Computed values

Compound; Symmetry; Case; Functional; Remark; Result
ZB AsGa; -; vacancy on the As sublattice complexed with a S-on-As substitution (VAs–SAs), in the most stable geometry along its diffusion pathway; HSE06; "a rival form or path lies close; the same calculation in r2SCAN missed its lab check"; "lowest principal value of the elastic dipole (positive if it expands the crystal) (charge -2, Fermi level at the valence band top) -12.7 eV; middle principal value of the elastic dipole (positive if it expands the crystal) (charge -2, Fermi level at the valence band top) -1.9 eV; highest principal value of the elastic dipole (positive if it expands the crystal) (charge -2, Fermi level at the valence band top) 1.2 eV"
CuAu-type As₂GaIn; -; vacancy on the In sublattice complexed with a S-on-As substitution (VIn–SAs), chemically ordered alloy, most stable configuration at every charge state; r2SCAN; not checked against measurements; "lowest principal value of the elastic dipole (positive if it expands the crystal) (charge -2, Fermi level at the valence band top) -13.7 eV; middle principal value of the elastic dipole (positive if it expands the crystal) (charge -2, Fermi level at the valence band top) -13.5 eV; highest principal value of the elastic dipole (positive if it expands the crystal) (charge -2, Fermi level at the valence band top) -5.6 eV"
alpha-Al₂O₃; -; Zn-on-Al substitution complexed with an Y-on-Al substitution (ZnAl–YAl), lowest-energy configuration for each charge state; HSE06; "the supercell may bias an open shell's anisotropy; not checked against measurements"; "lowest principal value of the elastic dipole (positive if it expands the crystal) (charge 0) 21.7 eV; middle principal value of the elastic dipole (positive if it expands the crystal) (charge 0) 29.8 eV; highest principal value of the elastic dipole (positive if it expands the crystal) (charge 0) 35.4 eV"
monoclinic HfO2; P21/c; Nb on Hf's site, in its lowest form at each charge; r2SCAN; "the supercell may bias an open shell's anisotropy; not checked against measurements"; "lowest principal value of the elastic dipole (positive if it expands the crystal) (charge -1, Fermi level at the valence band top) -0.1 eV; middle principal value of the elastic dipole (positive if it expands the crystal) (charge -1, Fermi level at the valence band top) 1.4 eV; highest principal value of the elastic dipole (positive if it expands the crystal) (charge -1, Fermi level at the valence band top) 6.5 eV"
cubic CaF₂; -; O-on-F substitution complexed with an O-on-F substitution (OF–OF), lowest-energy configuration for each charge state; HSE06; "the supercell may bias an open shell's anisotropy; not checked against measurements"; "lowest principal value of the elastic dipole (positive if it expands the crystal) (charge +2, Fermi level at the valence band top) 5.4 eV; middle principal value of the elastic dipole (positive if it expands the crystal) (charge +2, Fermi level at the valence band top) 8.1 eV; highest principal value of the elastic dipole (positive if it expands the crystal) (charge +2, Fermi level at the valence band top) 11.5 eV"
cubic O₃Sc₂; Ia-3; vacancy on the O sublattice complexed with a F-on-O substitution (VO–FO), in the most stable geometry along its diffusion pathway; r2SCAN; "a rival form or path lies close; not checked against measurements"; "lowest principal value of the elastic dipole (positive if it expands the crystal) (charge +1, Fermi level at the valence band top) -0.7 eV; middle principal value of the elastic dipole (positive if it expands the crystal) (charge +1, Fermi level at the valence band top) 1.4 eV; highest principal value of the elastic dipole (positive if it expands the crystal) (charge +1, Fermi level at the valence band top) 2.2 eV"
rock-salt MgO; -; Na-on-Mg substitution complexed with a Li-on-Mg substitution (NaMg–LiMg), lowest-energy configuration for each charge state; HSEsol; "the supercell may bias an open shell's anisotropy; not checked against measurements"; "lowest principal value of the elastic dipole (positive if it expands the crystal) (charge -1, Fermi level at the valence band top) 3.5 eV; middle principal value of the elastic dipole (positive if it expands the crystal) (charge -1, Fermi level at the valence band top) 6.3 eV; highest principal value of the elastic dipole (positive if it expands the crystal) (charge -1, Fermi level at the valence band top) 8.7 eV"
monoclinic Ga₂O₃; -; Zn-on-Ga substitution complexed with a Sn-on-Ga substitution (ZnGa–SnGa), lowest-energy configuration for each charge state; DD-r2SCAN; not checked against measurements; "lowest principal value of the elastic dipole (positive if it expands the crystal) (charge 0) 10.4 eV; middle principal value of the elastic dipole (positive if it expands the crystal) (charge 0) 12.2 eV; highest principal value of the elastic dipole (positive if it expands the crystal) (charge 0) 13.2 eV"